r²SCAN+rVV10 run on P21/c HfO₂ with 3.12% of the cations replaced by Ca and 3.12% by Mo, fully relaxed Hf₃₀CaMoO₆₄ supercell, one special quasi-random structure (remark: not checked against measurements) finished: calculated band-gap energy (counting any defect levels) = 1.91 eV
r²SCAN+rVV10 run on amorphous Si₂N₂O with NH₂, OH and NH surface densities of 1.7, 3.4 and 3.4 nm⁻², respectively, etch step (*NH)(*O)Si(OH)2 + H2O(g) + H2O(g) → (*NH)Si(OH)3 + *OH + H2O(g) (H2O breaking the Si-O back bond, with a second H2O as the proton's relay; once the site has reacted with 1 H2O), Si site, reactant r(Si-O) = 1.62, 1.63, 1.66 Å and r(Si-N) = 1.71 Å, rupture of the 1.66 Å bond, A_cell = 1.18 nm² (remark: one patch of a glass that a learned potential made; one site of one small amorphous model; the surface is metastable, as it has a lower form) finished: zero-point contribution to the pre-reaction co-adsorption energy of the two molecules = 0.22 eV
r²SCAN molecular dynamics run on GaN(0001), with three Cl for every four top Ga atoms, one impact of a neutral 15 eV Ar atom, incident along the normal, on a line that passes 1.42 Å from Cl 1.8 Å above the top and 0.16 Å from Ga 0.1 Å below the top, slab at 0 K, depths below the host's highest atom, negative above it (remark: one trajectory, not a mean) finished: ΔE_pot at 1.3 fs = -0.02 eV, ΔE_pot at 8.9 fs = 0.06 eV, ΔE_pot at 16.6 fs = 0.77 eV, ΔE_pot at 24.7 fs = 3.38 eV, ΔE_pot at 30.3 fs = 4.94 eV, ΔE_pot at 34.4 fs = 4.98 eV
rev-vdW-DF2 run on SiBr₂Cl* → SiBrCl* + Br* on Si-terminated HfSi(210) (b < c < a) (remark: not checked against measurements) finished: ΔE_rxn (species adsorbed separately) = -0.33 eV
HSE06 run on c-BN, O_N-Si_B complex, charge +1, spin 1/2, about Cs symmetry, nucleus: N with 3 B at 1.56 to 1.57 Å and 1 Si at 1.69 Å, 3.09 Å from the atom with the most spin, mean of 2 alike (remark: this charge is never the stable one) finished: ¹⁴N A-tensor eigenvalue of smallest magnitude = 5.13 MHz, ¹⁴N principal hyperfine coupling constant (middle by magnitude) = 5.27 MHz, principal ¹⁴N hyperfine coupling constant of largest magnitude = 8.49 MHz, core-polarization contribution to the ¹⁴N isotropic hyperfine coupling constant = -0.64 MHz
DD-PBE0 on HSE06 geometries run on A-type La₂O₃, Zn_La defect, charge -2, spin 1/2, about Cs symmetry, nucleus: Zn with 3 O at 2.13 to 2.14 Å, part of the defect and with the most spin (remark: this charge is never the stable one) finished: C_Q(⁶⁷Zn) = 6.90 MHz, spin density integrated over the atom's Voronoi cell = 0.473 electrons
transition-state theory on HSE06-D3(BJ)//r²SCAN+rVV10 run on OH-terminated SiO₂(101) (α-cristobalite, single silanols, 4.9 OH nm⁻²), etch step (*CH2)(*O)2SiF + CH3F(g) → (*CH2)(*O)SiF2 + *OCH3 (CH3F breaking the Si-O back bond; CH2 in place of one of the site's O neighbours), 1.63 nm² surface cell (remark: r2SCAN+rVV10 missed its lab check on barriers; a lower path may exist) finished: base-10 logarithm of the reaction rate in s⁻¹ per unoccupied site, starting from the gaseous reactant at 1 Torr and 25 °C = -53.3, base-10 logarithm of the reaction rate in s⁻¹ per unoccupied site, starting from the gaseous reactant at 1 Torr and 250 °C = -29.9, base-10 logarithm of the reaction rate in s⁻¹ per unoccupied site, starting from the gaseous reactant at 1 Torr and 600 °C = -17.1, log10 of the rate constant in s⁻¹ for passage from the adsorbed state through the TS at 25 °C = -49.2, log10 of the rate constant in s⁻¹ for passage from the adsorbed state through the TS at 250 °C = -23.4, log10 of the rate constant in s⁻¹ for passage from the adsorbed state through the TS at 600 °C = -9.6
r2SCAN run on C at the Σ19 symmetric tilt GB with boundary plane (116) and tilt axis [11̄0] in bcc W, interstitial segregant, 1.62 atoms/nm² of boundary finished: minimum C-W distance = 2.18 angstrom, net atomic charge of the C solute from Bader analysis = -1.62 e, increase in normal expansion over the pure, solute-free grain boundary = 0.00 angstrom